Computed values

* HfN gate on 2.2 nm HfO$_{2}$ with a 0.7 nm SiO$_{2}$ interfacial layer and an oxygen plane incorporating 1 C and 2 N: PBEsol rigid separation work of separation 8.38 J/m²
* type-B CoSi$_{2}$/Si interface at a doping concentration of 3 × 10²⁰ cm⁻³: PBE work of separation 2.79 J/m², Fermi level's depth in the slab's own bands 0.00 eV, log10 of the n-type contact resistivity -9.01 Ω cm², log10 of the p-type contact resistivity -8.98 Ω cm²
* high-k/metal gate stack (TiC, 2.2 nm HfO$_{2}$, 0.4 nm SiO$_{2}$ IL) with 1 Sc at the cap plane, 3 atom(s) missing from the O plane, 4 missing from the contact plane and 1 N + 2 O present in the second plane: PBE work of separation 8.14 J/m²